MgScIrCu [#216] / MACE-MPA-0 (machine-learned potential) (remark: without LO-TO splitting) / top zone-centre optical mode 264 cm^-1